Relaxed structures from a DFT study of interstitial H next to interstitial H in ZrSiO4 (I41/amd)

They can include metastable forms, forms that only their symmetry keeps from distorting, and reference structures, such as a clean host or a free molecule. Many lattices were held, and may come from another functional. Learned potentials proposed many of the starting structures, and made any amorphous part.

A supercell with the defect (2 H, 64 O, 16 Si and 16 Zr atoms), relaxed in r2SCAN:
98
Lattice="6.6228 6.6228 5.988 -6.6228 -6.6228 5.988 6.6228 -6.6228 -5.988" pbc="T T T"
O 6.604 -6.172 -4.812
Si 6.607 -4.951 -3.742
O 5.394 -4.95 -2.656
O 7.829 -4.948 -2.673
Zr 3.298 -4.974 -2.249
O 3.325 -9.505 -1.825
O 3.345 -7.067 -1.817
O 3.302 -2.882 -1.818
O 9.943 -2.888 -1.819
O 6.628 -2.867 -1.16
Si 3.324 -8.291 -0.748
Zr 6.61 -4.951 -0.739
Si 3.325 -1.667 -0.743
Si 9.948 -1.669 -0.748
O 2.064 -5.052 -0.386
O 4.501 -4.912 -0.259
O 2.101 -8.311 0.321
O 4.539 -8.292 0.328
O 4.539 -1.705 0.348
O 8.73 -1.652 0.323
O 11.167 -1.665 0.322
O 2.104 -1.633 0.323
Si 3.217 -5.003 0.744
Zr 0.008 -8.265 0.752
Zr 0.018 -1.643 0.751
Zr 6.66 -1.606 0.757
O 6.669 0.485 1.132
O -0.017 -10.36 1.159
O -0.016 -6.181 1.194
O 6.639 -6.187 1.157
O -0.007 -3.744 1.176
O 6.706 -3.745 1.19
O 3.295 -6.222 1.816
O 2.933 -3.817 1.805
O 3.285 0.422 1.822
O 9.937 0.436 1.816
H 4.781 -3.304 1.901
Zr 3.319 -8.302 2.247
Si 6.645 -4.989 2.245
Zr 3.33 -1.673 2.245
Zr 9.959 -1.662 2.244
Si 6.616 1.677 2.237
Si -0.021 -4.959 2.254
H 4.961 -3.125 2.587
O -1.217 -8.283 2.675
O 1.221 -8.28 2.675
O -1.202 -1.652 2.665
O 1.234 -1.628 2.669
O 7.878 -1.638 2.675
O 5.473 -1.278 2.686
O 5.402 -5.049 3.301
O 7.843 -4.984 3.334
O -1.244 -4.945 3.32
O 5.4 1.663 3.315
O 7.838 1.672 3.297
O 1.171 -5.013 3.359
Si 0.001 -8.279 3.748
Zr -3.317 -4.973 3.749
Zr 3.262 -5.003 3.734
Si 0.015 -1.638 3.739
Si 6.659 -1.561 3.747
Zr 3.299 1.638 3.74
O 3.362 -2.882 4.143
O -3.279 -7.067 4.177
O 3.308 -7.073 4.169
O 3.289 -0.448 4.168
O 6.57 -2.845 4.75
O -0.013 -7.061 4.825
O 0.013 -2.862 4.806
O -0.005 -0.422 4.813
O 6.64 3.76 4.814
O 6.709 -0.407 4.877
Zr -0.014 -4.952 5.24
Zr 6.607 -4.954 5.23
Si 3.324 -1.669 5.234
Zr 6.604 1.675 5.239
O -4.544 -4.961 5.666
O -2.105 -4.979 5.673
O 2.095 -4.953 5.654
O 4.523 -4.971 5.651
O 2.086 1.647 5.653
O 4.519 1.639 5.665
O 2.101 -1.688 6.302
O 4.539 -1.645 6.309
Si -3.329 -4.981 6.74
Si 3.312 -4.967 6.731
Zr 0.007 -1.649 6.73
Si 3.297 1.648 6.735
O -0.021 -3.723 7.159
O -3.314 -3.764 7.814
O 3.317 -3.749 7.805
O 3.294 0.43 7.81
O 3.302 2.87 7.803
Zr 3.317 -1.661 8.234
O -1.213 -1.645 8.664
O 1.226 -1.638 8.657
Si 0.009 -1.64 9.732
O 0.01 -0.429 10.814

A supercell with the defect (2 H, 64 O, 16 Si and 16 Zr atoms), relaxed in HSE06:
98
Lattice="6.6228 6.6228 5.988 -6.6228 -6.6228 5.988 6.6228 -6.6228 -5.988" pbc="T T T"
O 6.605 -6.168 -4.817
Si 6.606 -4.95 -3.743
O 5.396 -4.951 -2.653
O 7.824 -4.949 -2.668
Zr 3.295 -4.978 -2.249
O 3.327 -9.504 -1.829
O 3.343 -7.073 -1.822
O 3.304 -2.882 -1.822
O 9.945 -2.886 -1.824
O 6.627 -2.863 -1.157
Si 3.326 -8.292 -0.748
Zr 6.607 -4.949 -0.738
Si 3.326 -1.669 -0.743
Si 9.95 -1.67 -0.749
O 2.064 -5.051 -0.389
O 4.495 -4.923 -0.267
O 2.106 -8.31 0.326
O 4.537 -8.293 0.332
O 8.733 -1.654 0.326
O 11.165 -1.665 0.327
O 2.109 -1.636 0.328
O 4.536 -1.706 0.352
Si 3.216 -5.01 0.743
Zr 0.011 -8.262 0.752
Zr 0.021 -1.64 0.752
Zr 6.66 -1.603 0.755
O 6.665 0.489 1.128
O -0.016 -10.362 1.156
O -0.016 -6.177 1.19
O 6.636 -6.182 1.155
O -0.009 -3.746 1.172
O 6.694 -3.747 1.183
O 3.294 -6.223 1.822
O 2.943 -3.826 1.809
O 3.287 0.424 1.826
O 9.936 0.438 1.821
H 4.772 -3.299 1.901
Zr 3.322 -8.305 2.248
Si 6.642 -4.985 2.245
Zr 3.333 -1.676 2.245
Zr 9.962 -1.665 2.243
Si 6.614 1.678 2.237
Si -0.022 -4.958 2.254
H 4.954 -3.117 2.59
O -1.213 -8.281 2.67
O 1.219 -8.279 2.67
O -1.197 -1.649 2.661
O 1.232 -1.63 2.665
O 7.879 -1.637 2.669
O 5.482 -1.287 2.681
O 5.403 -5.038 3.307
O 7.838 -4.979 3.336
O -1.241 -4.946 3.325
O 5.402 1.666 3.319
O 7.833 1.673 3.301
O 1.168 -5.008 3.363
Si 0.002 -8.277 3.747
Zr -3.319 -4.975 3.749
Zr 3.259 -5.004 3.736
Si 0.016 -1.636 3.74
Si 6.666 -1.56 3.748
Zr 3.296 1.635 3.739
O 3.363 -2.88 4.139
O -3.28 -7.073 4.173
O 3.31 -7.077 4.165
O 3.293 -0.453 4.163
O -0.011 -7.064 4.829
O 0.013 -2.857 4.811
O 6.579 -2.838 4.758
O -0.003 -0.424 4.818
O 6.641 3.766 4.819
O 6.707 -0.407 4.88
Zr 6.605 -4.95 5.229
Zr -0.017 -4.949 5.239
Si 3.326 -1.669 5.234
Zr 6.601 1.678 5.239
O 2.097 -4.955 5.649
O 4.52 -4.97 5.648
O -4.542 -4.964 5.661
O -2.109 -4.98 5.668
O 2.086 1.646 5.65
O 4.513 1.638 5.66
O 2.106 -1.687 6.305
O 4.538 -1.648 6.314
Si -3.33 -4.983 6.739
Si 3.311 -4.968 6.732
Zr 0.009 -1.647 6.73
Si 3.296 1.646 6.735
O -0.02 -3.725 7.154
O -3.317 -3.769 7.818
O 3.314 -3.753 7.809
O 3.294 0.432 7.815
O 3.302 2.865 7.807
Zr 3.319 -1.663 8.234
O -1.208 -1.646 8.66
O 1.225 -1.638 8.652
Si 0.011 -1.639 9.732
O 0.01 -0.43 10.817

A supercell with the defect (2 H, 64 O, 16 Si and 16 Zr atoms), relaxed in PBEsol:
98
Lattice="6.6228 6.6228 5.988 -6.6228 -6.6228 5.988 6.6228 -6.6228 -5.988" pbc="T T T"
O 6.605 -6.175 -4.824
Si 6.608 -4.951 -3.743
O 7.831 -4.949 -2.661
O 5.392 -4.95 -2.645
Zr 3.298 -4.975 -2.249
O 3.326 -9.508 -1.836
O 3.345 -7.065 -1.829
O 3.303 -2.885 -1.831
O 9.945 -2.893 -1.83
O 6.631 -2.87 -1.15
Si 3.325 -8.291 -0.748
Zr 6.608 -4.951 -0.74
Si 3.328 -1.668 -0.744
Si 9.951 -1.672 -0.748
O 2.061 -5.055 -0.397
O 4.503 -4.913 -0.273
O 2.099 -8.311 0.332
O 4.542 -8.292 0.339
O 8.73 -1.653 0.334
O 11.172 -1.665 0.333
O 2.106 -1.634 0.334
O 4.546 -1.708 0.357
Si 3.218 -5.006 0.744
Zr 0.009 -8.265 0.752
Zr 0.021 -1.643 0.751
Zr 6.663 -1.605 0.756
O -0.016 -10.358 1.148
O 6.635 -6.185 1.148
O 6.672 0.483 1.121
O -0.017 -6.183 1.182
O -0.008 -3.741 1.163
O 6.691 -3.735 1.18
O 3.3 -6.227 1.827
O 2.923 -3.82 1.817
O 3.287 0.416 1.834
O 9.936 0.432 1.829
H 4.763 -3.29 1.888
Zr 3.319 -8.305 2.247
Si 6.638 -4.982 2.246
Zr 3.339 -1.683 2.246
Zr 9.961 -1.662 2.244
Si 6.615 1.677 2.238
Si -0.021 -4.959 2.253
H 4.946 -3.107 2.604
O -1.219 -8.282 2.663
O 1.224 -8.28 2.662
O -1.202 -1.652 2.654
O 1.24 -1.631 2.657
O 7.883 -1.644 2.664
O 5.477 -1.267 2.674
O 5.392 -5.035 3.311
O 7.841 -4.978 3.343
O -1.247 -4.944 3.331
O 5.397 1.665 3.328
O 7.84 1.673 3.309
O 1.173 -5.016 3.37
Si 0.002 -8.278 3.748
Zr -3.319 -4.973 3.749
Zr 3.261 -5.006 3.735
Si 0.019 -1.638 3.739
Si 6.663 -1.561 3.747
Zr 3.3 1.635 3.74
O 3.365 -2.89 4.134
O -3.278 -7.065 4.166
O 3.31 -7.074 4.157
O 3.291 -0.449 4.157
O -0.012 -7.058 4.836
O 0.015 -2.864 4.818
O 6.57 -2.846 4.764
O -0.003 -0.419 4.825
O 6.643 3.76 4.826
O 6.711 -0.405 4.888
Zr -0.015 -4.951 5.239
Zr 6.607 -4.952 5.231
Si 3.325 -1.672 5.235
Zr 6.603 1.676 5.24
O 2.091 -4.955 5.643
O 4.526 -4.975 5.641
O 2.08 1.648 5.644
O -4.547 -4.963 5.654
O -2.102 -4.981 5.661
O 4.519 1.636 5.653
O 2.099 -1.689 6.313
O 4.542 -1.647 6.322
Si -3.328 -4.985 6.74
Si 3.311 -4.969 6.732
Zr 0.007 -1.648 6.73
Si 3.295 1.647 6.735
O -0.022 -3.72 7.148
O -3.315 -3.765 7.825
O 3.316 -3.747 7.816
O 3.292 0.427 7.823
O 3.302 2.872 7.814
Zr 3.318 -1.661 8.234
O 1.229 -1.636 8.644
O -1.216 -1.646 8.653
Si 0.01 -1.639 9.732
O 0.009 -0.423 10.823

A supercell with the defect (2 H, 64 O, 16 Si and 16 Zr atoms), relaxed in RPBE:
98
Lattice="6.6228 6.6228 5.988 -6.6228 -6.6228 5.988 6.6228 -6.6228 -5.988" pbc="T T T"
O 6.602 -6.177 -4.814
Si 6.605 -4.949 -3.743
O 5.386 -4.948 -2.653
O 7.834 -4.946 -2.671
Zr 3.296 -4.976 -2.248
O 3.327 -9.512 -1.828
O 3.35 -7.061 -1.819
O 3.299 -2.89 -1.821
O 9.945 -2.897 -1.821
O 6.632 -2.872 -1.158
Si 3.325 -8.292 -0.748
Zr 6.607 -4.949 -0.739
Si 3.328 -1.669 -0.744
Si 9.951 -1.672 -0.748
O 2.059 -5.058 -0.389
O 4.509 -4.905 -0.258
O 2.095 -8.316 0.322
O 4.546 -8.293 0.331
O 4.549 -1.714 0.35
O 8.726 -1.653 0.324
O 11.176 -1.666 0.324
O 2.101 -1.63 0.324
Si 3.218 -5.001 0.746
Zr 0.01 -8.263 0.751
Zr 0.023 -1.641 0.751
Zr 6.662 -1.605 0.755
O 6.675 0.481 1.129
O -0.018 -10.353 1.156
O -0.019 -6.187 1.192
O 6.637 -6.19 1.155
O -0.009 -3.737 1.173
O 6.71 -3.735 1.188
O 3.299 -6.227 1.818
O 2.917 -3.809 1.808
O 3.281 0.413 1.824
O 9.934 0.428 1.819
H 4.781 -3.305 1.9
Zr 3.32 -8.305 2.247
Si 6.642 -4.985 2.246
Zr 3.338 -1.681 2.246
Zr 9.962 -1.664 2.244
Si 6.615 1.679 2.237
Si -0.022 -4.958 2.254
H 4.961 -3.125 2.592
O -1.223 -8.284 2.673
O 1.228 -8.278 2.672
O -1.206 -1.652 2.663
O 1.244 -1.625 2.667
O 7.884 -1.642 2.673
O 5.465 -1.261 2.683
O 5.391 -5.053 3.303
O 7.846 -4.981 3.336
O -1.252 -4.941 3.322
O 5.393 1.665 3.318
O 7.843 1.676 3.299
O 1.175 -5.019 3.362
Si 0.002 -8.277 3.747
Zr -3.32 -4.975 3.75
Zr 3.262 -5.005 3.736
Si 0.018 -1.636 3.739
Si 6.657 -1.562 3.745
Zr 3.297 1.634 3.74
O 3.37 -2.892 4.141
O -3.273 -7.062 4.176
O 3.309 -7.069 4.167
O 3.287 -0.445 4.167
O 6.561 -2.853 4.749
O -0.016 -7.054 4.827
O 0.016 -2.867 4.807
O -0.006 -0.414 4.815
O 6.644 3.756 4.816
O 6.715 -0.402 4.88
Zr 6.605 -4.951 5.23
Zr -0.017 -4.949 5.24
Si 3.325 -1.672 5.235
Zr 6.601 1.678 5.24
O 4.528 -4.975 5.649
O -4.553 -4.961 5.664
O -2.1 -4.982 5.672
O 2.087 -4.951 5.652
O 2.077 1.645 5.65
O 4.523 1.635 5.663
O 2.095 -1.693 6.303
O 4.546 -1.643 6.313
Si -3.331 -4.984 6.74
Si 3.31 -4.969 6.732
Zr 0.009 -1.646 6.729
Si 3.294 1.646 6.735
O -0.025 -3.714 7.157
O -3.314 -3.76 7.816
O 3.317 -3.744 7.807
O 3.29 0.423 7.814
O 3.3 2.876 7.804
Zr 3.319 -1.662 8.234
O -1.219 -1.644 8.663
O 1.234 -1.634 8.653
Si 0.01 -1.638 9.732
O 0.012 -0.421 10.817
